First-principles data

ωB97M-V//ωB97X-D3(BJ) predicts that the gas-phase dissociation NbBr⁺ → Nb + Br⁺ (remark: not checked against measurements; includes a large, rough spin-orbit shift) has a D(0 K) of 8.42 eV.
ωB97M-V//ωB97X-D3(BJ) predicts that the gas-phase dissociation ZnCl(dmp)⁻ → Zn(dmp)⁻ (rearranged) + Cl (dmp: 3-dimethylaminopropyl) (remark: not checked against measurements; the ion is at best metastable; a dipole-bound anion wouldn't show in this basis) has a D(0 K) of 4.17 eV.
ωB97M-V//ωB97X-D3(BJ) predicts that the gas-phase dissociation Sn(vinyl)⁻ → Sn⁻ + C2H3 (remark: not checked against measurements) has a D(0 K) of 2.53 eV.
ωB97M-V//ωB97X-D3(BJ) predicts that the gas-phase dissociation ZnH(OiPr)⁺ → ZnH⁺ + OiPr (remark: not checked against measurements) has a D(0 K) of 2.59 eV.
ωB97M-V//ωB97X-D3(BJ) predicts that the gas-phase dissociation Mo(CO)3(PMe3)⁻ → Mo(CO)3⁻ + PMe3 (remark: not checked against measurements) has a D(0 K) of 1.51 eV.
ωB97M-V//ωB97X-D3(BJ) predicts that the gas-phase dissociation Ge(OH)(dmap)⁺ → Ge(dmap)⁺ + OH (dmap: 1-dimethylamino-2-propoxo) (remark: not checked against measurements) has a D(0 K) of 1.98 eV.
ωB97M-V//ωB97X-D3(BJ) gives the gas-phase dissociation AlEt2Cl⁺ → AlEtCl⁺ + C2H5 (remark: not checked against measurements) a D(0 K) of 1.28 eV.
ωB97M-V//ωB97X-D3(BJ) predicts that the CHI2 + I⁺ dissociation channel of the isolated, rearranged CHI3⁺ ion (remark: not checked against measurements) has a D(0 K) of 3.09 eV.
ωB97M-V//ωB97X-D3(BJ) gives the gas-phase dissociation Nb(SiH3)F4⁺ (rearranged) → NbF4⁺ + SiH3 (remark: not checked against measurements) a D(0 K) of 2.24 eV.
ωB97M-V//ωB97X-D3(BJ) gives the fragmentation pathway [ZrClBr]⁺ → ZrCl + [Br]⁺ (gas phase) (remark: not checked against measurements; a ground state's spin is unsure) a D(0 K) of 9.16 eV.
ωB97M-V//ωB97X-D3(BJ) predicts that the gas-phase dissociation AlMe2(NEt2)⁻ → AlMe(NEt2) + CH3⁻ (remark: not checked against measurements; the ion is at best metastable) has a D(0 K) of 3.32 eV.
ωB97M-V//ωB97X-D3(BJ) gives the gas-phase dissociation TiCp2Cl2⁺ → TiCpCl2⁺ + Cp (remark: not checked against measurements) a D(0 K) of 1.81 eV.
ωB97M-V//ωB97X-D3(BJ) predicts that CH2ClBr⁻(g, loosely bound complex) → CH2Cl(g) + Br⁻(g) (remark: not checked against measurements) has a D(0 K) of 0.32 eV.
ωB97M-V//ωB97X-D3(BJ) predicts that gas-phase bond cleavage in TaCl5⁻ yielding TaCl4 + Cl⁻ (remark: not checked against measurements) has a D(0 K) of 2.67 eV.
ωB97M-V//ωB97X-D3(BJ) predicts that the gas-phase dissociation MoCpCl(CO)⁻ → MoCp(CO) + Cl⁻ (remark: not checked against measurements; a ground state's spin is unsure) has a D(0 K) of 2.41 eV.
ωB97M-V//ωB97X-D3(BJ) predicts that the fragmentation pathway [InF2Br]⁺ → InF2 + [Br]⁺ (gas phase) (remark: not checked against measurements) has a D(0 K) of 3.82 eV.
ωB97M-V//ωB97X-D3(BJ) predicts that the gas-phase reaction AlOBr⁻ → AlBr⁻ + O (remark: not checked against measurements) has a D(0 K) of 5.75 eV.
ωB97M-V//ωB97X-D3(BJ) gives the fragmentation pathway [IrF4]⁺ → IrF3 + [F]⁺ (gas phase) (remark: not checked against measurements; a ground state's spin is unsure) a D(0 K) of 8.93 eV.
ωB97M-V//ωB97X-D3(BJ) predicts that the gas-phase dissociation GeH2(thf)⁺ → GeH(thf) + H⁺ (thf: tetrahydrofuran) (remark: not checked against measurements) has a D(0 K) of 9.39 eV.
ωB97M-V//ωB97X-D3(BJ) predicts that the gas-phase dissociation AlMe2(SH)⁻ → AlMe2 + SH⁻ (remark: not checked against measurements) has a D(0 K) of 2.08 eV.
ωB97M-V//ωB97X-D3(BJ) gives the fragmentation pathway [AlH2(OH)]⁺ → AlH(OH) + [H]⁺ (gas phase) (remark: not checked against measurements) a D(0 K) of 6.68 eV.
ωB97M-V//ωB97X-D3(BJ) gives the fragmentation pathway [ZrF2(OH)2]⁺ → ZrF(OH)2 + [F]⁺ (gas phase) (remark: not checked against measurements) a D(0 K) of 12.86 eV.
ωB97M-V//ωB97X-D3(BJ) predicts that the gas-phase dissociation Ru(CO)4(thf)⁻ (in loosely held pieces) → Ru(CO)4⁻ + THF (thf: tetrahydrofuran) (remark: not checked against measurements) has a D(0 K) of 0.30 eV.
ωB97M-V//ωB97X-D3(BJ) gives SnBr⁺ formation from gaseous SnHBr⁺ by neutral loss of H (remark: not checked against measurements) a D(0 K) of 0.66 eV.